Computed values

Q: What does r2SCAN meta-GGA give for Al3RhRu2Sc3 (space group No. 189)?
A: The volume-specific absorption cross-section σ_abs/V of a small sphere in H₂O (400–700 nm) is 13 μm²/μm³ and the volume-specific absorption cross-section σ_abs/V of a small sphere in H₂O (700–1350 nm) is 4.4 μm²/μm³.

Q: What does r2SCAN meta-GGA give for Ag2InSr (space group No. 62)?
A: The volume-specific absorption cross-section σ_abs/V of a small sphere in H₂O (400–700 nm) is 20 μm²/μm³ and the volume-specific absorption cross-section σ_abs/V of a small sphere in H₂O (700–1350 nm) is 4.4 μm²/μm³.

Task: estimate the r2SCAN meta-GGA result for B4Ir2Rh3Y2 (space group No. 69).
Answer: volume-specific absorption cross-section σ_abs/V of a small sphere in H₂O (400–700 nm) 17 μm²/μm³ and volume-specific absorption cross-section σ_abs/V of a small sphere in H₂O (700–1350 nm) 4.6 μm²/μm³

Q: What does r2SCAN meta-GGA give for CuPdRu2Sc4 (space group No. 166)?
A: The volume-specific absorption cross-section σ_abs/V of a small sphere in H₂O (400–700 nm) is 20 μm²/μm³ and the volume-specific absorption cross-section σ_abs/V of a small sphere in H₂O (700–1350 nm) is 4.8 μm²/μm³.

Task: estimate the r2SCAN meta-GGA result for Ba2RhZn3 (space group Fmmm).
Answer: volume-specific absorption cross-section σ_abs/V of a small sphere in H₂O (400–700 nm) 23 μm²/μm³ and volume-specific absorption cross-section σ_abs/V of a small sphere in H₂O (700–1350 nm) 6.9 μm²/μm³

Task: estimate the r2SCAN meta-GGA result for CuNi2Sn (space group No. 59).
Answer: volume-specific absorption cross-section σ_abs/V of a small sphere in H₂O (400–700 nm) 22 μm²/μm³ and volume-specific absorption cross-section σ_abs/V of a small sphere in H₂O (700–1350 nm) 7.2 μm²/μm³

Task: estimate the r2SCAN meta-GGA result for AlNiPPd4 (space group No. 123).
Answer: volume-specific absorption cross-section σ_abs/V of a small sphere in H₂O (400–700 nm) 17 μm²/μm³ and volume-specific absorption cross-section σ_abs/V of a small sphere in H₂O (700–1350 nm) 2.5 μm²/μm³

Task: estimate the r2SCAN meta-GGA result for IrRhSiZn (space group No. 216).
Answer: volume-specific absorption cross-section σ_abs/V of a small sphere in H₂O (400–700 nm) 15 μm²/μm³ and volume-specific absorption cross-section σ_abs/V of a small sphere in H₂O (700–1350 nm) 7.0 μm²/μm³

Task: estimate the r2SCAN meta-GGA result for AgAuBa (space group No. 187).
Answer: volume-specific absorption cross-section σ_abs/V of a small sphere in H₂O (400–700 nm) 34 μm²/μm³ and volume-specific absorption cross-section σ_abs/V of a small sphere in H₂O (700–1350 nm) 8.6 μm²/μm³

Q: What does r2SCAN meta-GGA give for GeOSY3 (space group No. 11)?
A: The volume-specific absorption cross-section σ_abs/V of a small sphere in H₂O (400–700 nm) is 19 μm²/μm³ and the volume-specific absorption cross-section σ_abs/V of a small sphere in H₂O (700–1350 nm) is 8.7 μm²/μm³.

Task: estimate the r2SCAN meta-GGA result for CuPdY (space group No. 12).
Answer: volume-specific absorption cross-section σ_abs/V of a small sphere in H₂O (400–700 nm) 18 μm²/μm³ and volume-specific absorption cross-section σ_abs/V of a small sphere in H₂O (700–1350 nm) 6.3 μm²/μm³

Task: estimate the r2SCAN meta-GGA result for STa6 (space group No. 2).
Answer: volume-specific absorption cross-section σ_abs/V of a small sphere in H₂O (400–700 nm) 11 μm²/μm³ and volume-specific absorption cross-section σ_abs/V of a small sphere in H₂O (700–1350 nm) 3.7 μm²/μm³